Calculations on CrTiO2N (Cc) with r²SCAN yield a magnetic moment of 0.00 μB per atom.
With r²SCAN, we obtain for Sr2Ti2Ta3Fe4Sb5S2 (I-4m2) a magnetic moment of 0.00 μB per atom.